DFT results

monoclinic Bi1 Cu1 O2 (space group #11) by r2SCAN+rVV10 => total-energy difference E − E_Pma2 -231.0 meV/atom